Q: What does ωB97M-V//ωB97X-D3(BJ) give for gaseous MoO2Cl2 (name: dichlorodioxomolybdenum)?
A: The Mo 4d share of the extra electron's orbital in the relaxed anion is 60 %, the Cl 3p share of the extra electron's orbital in the relaxed anion is 17 %, the O 2p share of the extra electron's orbital in the relaxed anion is 17 %, the share of the extra electron's orbital in the relaxed anion that lies outside the free atoms' occupied shells is 5 % and the root-mean-square radius of the extra electron's orbital in the relaxed anion is 1.6 Å.

Q: What does DFT-LDA give for wurtzite AlN co-doped with Mg (16.7% of cation sites) and Hf (16.7% of cation sites) (single-domain (0001) epitaxial film, +2% biaxial strain, alloy modeled by one Al32Mg8Hf8N48 SQS) (remark: the same calculation in r2SCAN+rVV10 missed its lab check)?
A: The piezoelectric constant d33,f of a clamped film (along its normal) is 21.44 pm/V.

Task: estimate the DFT-LDA result for the anatase polymorph of TiO2 with 1 La and 1 Sb incorporated substitutionally at Ti sites for every 8 formula units (most stable of the configurations tested, unstressed, P1 space group, axes in the ideal anatase setting with a ≤ b) (remark: the same calculation in PBEsol on the r2SCAN+rVV10 structure missed its lab check).
Answer: optical permittivity along a 5.82, optical permittivity along b 5.62 and optical permittivity along c 5.30

Task: estimate the GGA-PBEsol result for Ruddlesden-Popper Sr4Ti3O10 with 2 Al for Ti and 1 O vacancy in 2 formula units (lowest arrangement found, stress-free, space group Amm2, the ideal Ruddlesden-Popper cell's axes a ≤ b) (remark: the same calculation in r2SCAN+rVV10 missed its lab check).
Answer: soft-mode frequency along a 151 cm-1, soft-mode frequency along b 151 cm-1, soft-mode frequency along c 169 cm-1, soft-mode share of the ionic permittivity along a 0.14, soft-mode share of the ionic permittivity along b 0.14 and soft-mode share of the ionic permittivity along c 0.32

Task: estimate the ωB97M-V//ωB97X-D3(BJ) result for the gas-phase silylation Ir(acac)(cod) + Si2H6 → Ir(SiH3)(cod) + SiH3OC(CH3)(CHC(CH3)(O)) (acac: acetylacetonate, cod: 1,5-cyclooctadiene) (remark: not checked against measurements; a far lower saddle may exist).
Answer: transition-state enthalpy at 298 K (relative to the separated reactants, singlet path, step 1 of 2) 44.7 kJ/mol

Q: What does ωB97M-V//ωB97X-D3(BJ) give for gaseous ClNO2 (name: nitryl chloride)?
A: The Cl 3p share of the orbital emptied by vertical ionization is 51 %, the O 2p share of the orbital emptied by vertical ionization is 49 % and the root-mean-square radius of the orbital emptied by vertical ionization is 1.6 Å.

Task: estimate the CCSD(T)//PBE0-D3(BJ) result for the gas-phase reaction As(OMe)3 → AsH(OMe)2 + HCHO (remark: not checked against measurements).
Answer: reaction enthalpy at 298 K 125.1 kJ/mol

Task: estimate the one-shot HSE06 on r2SCAN+rVV10 orbitals and geometries result for an isolated slab with 8 metal-atom layers built from bulk P21/c Hf0.5Zr0.5O2 in the (-101) orientation (alternating planes of hafnium and zirconium, uptake of 1 HF per 35 Å² cell on each face) (remark: not checked against measurements; sensitive to the arrangement of H; the k-mesh can miss a band edge).
Answer: electron affinity (from the bulk band edge, mean of both faces) 2.91 eV

Q: What does rev-vdW-DF2//r2SCAN+rVV10 give for the etch step (*Ge)(*GeH)2GeH + HBr(g) → (*Ge)(*GeH)2GeBr + H2(g) (HBr replacing H) on Ge(110), with one H on each top Ge atom (1.36 nm² cell) (remark: r2SCAN+rVV10 missed its lab check on barriers; includes a rearrangement after desorption)?
A: The overall barrier (largest rise from any state to a later one, desorption included) is 0.98 eV.

Q: What does CCSD(T)//ωB97X-D3(BJ) give for the electron-induced heterolytic cleavage PbBr3 → PbBr2⁺ + Br⁻ in the gas phase (remark: not checked against measurements)?
A: The thermochemical threshold energy at 0 K is 6.87 eV.

Task: estimate the HSE result for Ti-substituted Hf0.5Zr0.5O2 with the tetragonal P42/nmc structure and an Ti cation fraction of 9.38% (zero external stress, random alloy modelled by one Zr15Hf14Ti3O64 SQS) (remark: not checked against measurements; the tetragonal cell is distorted, and is tetragonal only on average).
Answer: calculated band gap (counting any defect levels) 5.10 eV

Task: estimate the ωB97M-V//ωB97X-D3(BJ) result for the gas-phase dissociation MoCp(OMe)⁻ → Mo(OMe) + Cp⁻ (remark: not checked against measurements).
Answer: dissociation energy at 0 K 2.83 eV

Task: estimate the r²SCAN result for H_i point defect near the interface of a-Al2O3 on a-InGa3Zn2O8 (amorphous Al2O3 layer, 1.9 Å away from interface 1, bonded to 1 oxygen when the charge is +1 and to 1 gallium when it is -1, Fermi level at the top of the valence band of amorphous InGa3Zn2O8, with respect to H2 molecules) (remark: one site in one model; the H stays a proton, with its electrons on the stack's own atoms; not checked against measurements).
Answer: formation energy (charge 0) 0.91 eV

Task: estimate the RPBE on rescaled r2SCAN geometries result for a free-standing 0.8 nm thick (0001) film of MoP (P-6m2) (5 atomic layers, both faces Mo-terminated) (remark: functionals differ widely on its moments).
Answer: largest atomic magnetic moment 0.00 μB

Q: What does r²SCAN give for an O atom (bonded to 1 In, 1 Ga and 1 Zn; 2.95 Å from the defect) at an O vacancy holding one H (charge -1; as H on metal; the missing O was bonded to 1 In and 2 Zn; nearest metals Zn at 1.9 Å, Zn at 1.9 Å, In at 2.5 Å, Zn at 3.0 Å and Ga at 3.1 Å) in amorphous In-Ga-Zn oxide (In:Ga:Zn = 1:1:4) (remark: not checked against measurements; a learned potential made the glass; metals trap two of the electrons, and in HSE06 such forms are almost never as stable as charge +1; includes a lasting rearrangement of the glass; without the cell's charged background, about 0.2 eV higher per unit of positive charge; with the core hole its sign may differ)?
A: The initial-state O 1s binding-energy shift (relative to its element's mean in the defect-free film) is -0.35 eV and the initial-state O 1s binding-energy shift (relative to the same atom without the defect) is 0.10 eV.

Task: estimate the harmonic transition-state theory on r2SCAN+rVV10//rev-vdW-DF2 result for the reaction Rh(CH2CHCHCH2)(Cp)* → Rh(CH2CHCCH2)(Cp)* + H* on Rh(111) (remark: the same calculation in rev-vdW-DF2 missed its lab check on barriers; the slab's lower magnetic state isn't used).
Answer: log10 of the forward rate constant in s⁻¹ (200 °C) 7.5, log10 of the forward rate constant in s⁻¹ (300 °C) 8.3, log10 of the forward rate constant in s⁻¹ (400 °C) 8.9, log10 of the backward rate constant in s⁻¹ (300 °C, per site at unit coverages) 2.0 and log10 of the reaction probability per collision from the gas (300 °C) 0.0

Q: What does ωB97M-V//r2SCAN+rVV10 give for the reaction Al* + 3 F* + 3 H2(g) → Al vacancy + AlH3(g) + 3 HF(g) at a top Al atom (originally bonded to 3 O and 3 F) on fluorinated α-Al2O3(0001) with 15.3 F/nm² (1.37 nm² slab cell) (remark: r2SCAN+rVV10 missed its lab check on which materials etch)?
A: The overall reaction energy per atom removed is 9.72 eV.

Task: estimate the ωB97X-D3(BJ) result for gaseous Sb(SiH3)3 (name: tris(silyl)antimony).
Answer: Hirshfeld charge on the Sb atom 0.00 e and Hirshfeld charge on each silyl ligand 0.00 e

Task: estimate the HSE result for substitutional Cd on the Si site in beta-Si3N4 (most stable geometry for each charge state) (remark: not checked against measurements).
Answer: change in formation energy at a hydrostatic volume change of -1.5% (charge -2, Fermi level at the valence band top) 387 meV, change in formation energy at a hydrostatic volume change of +1.5% (charge -2, Fermi level at the valence band top) -384 meV, change in formation energy at -2% biaxial strain in the (001) plane (charge -2, Fermi level at the valence band top) 696 meV, change in formation energy at +2% biaxial strain in the (001) plane (charge -2, Fermi level at the valence band top) -751 meV, change in formation energy at -1% strain under uniaxial stress along [100] in the most favourable orientation (charge -2, Fermi level at the valence band top) 32 meV and change in formation energy at +1% strain under uniaxial stress along [100] in the most favourable orientation (charge -2, Fermi level at the valence band top) -156 meV

Q: What does dielectric-dependent range-separated hybrid r2SCAN give for substitutional defect Cu_Mo in an unsupported 2H-MoTe2 sheet one monolayer thick (remark: the defect holds the carrier little better than the perfect sheet does; such values missed their lab check)?
A: The transition level above valence band (-1/-2) is 1.70 eV, the transition level below conduction band (-1/-2) is 0.20 eV and the transition level relative to the vacuum level (-1/-2) is -3.70 eV.

Q: What does ωB97X-D3(BJ) give for gaseous CHF2Br⁺ (doublet, cation of: bromodifluoromethane)?
A: The C-H distance is 1.090 Å, the C-F distance (center to ligand) is 1.272 Å, the C-Br distance is 2.332 Å, the Br-C-F angle is 102 degrees, the Br-C-H angle is 97 degrees and the F-C-F angle is 115 degrees.

Q: What does rev-vdW-DF2 give for the reaction CH3CC(O)CHC* → CH3C* + CCHCO* on Ru(0001)?
A: The C-C distance in the transition state (breaking bond) is 1.92 Å, the magnitude of the transition state's imaginary frequency (rigid slab) is 286 cm-1, the net Bader charge on the adsorbate in the transition state is -1.02 e and the zero-point correction to the forward barrier is -0.07 eV.

Q: What does HSE06-D3(BJ)//r2SCAN+rVV10 give for the etch step HBr(g) → Br (held as an anion, near the surface but with no covalent bond to it) + H (on 1 O) (HBr splitting its H-Br bond, starting over Ga and O) on amorphous InGaZnO4 surface with 6.9 OH nm⁻² (1.16 nm² slab cell) (remark: not checked against measurements; one patch of a glass that a learned potential made; the surface is metastable, as it has a lower form)?
A: The reaction energy (from the separated reactants to the product) is -1.36 eV.

Q: What does B2GP-PLYP-D3(BJ)//ωB97X-D3(BJ) give for the gas-phase ion-pair formation e⁻ + Mo(NtBu)(OH) → Mo(OH)⁻ + NtBu⁺ (rearranged) + e⁻ (remark: not checked against measurements)?
A: The thermochemical threshold energy at 0 K is 10.57 eV.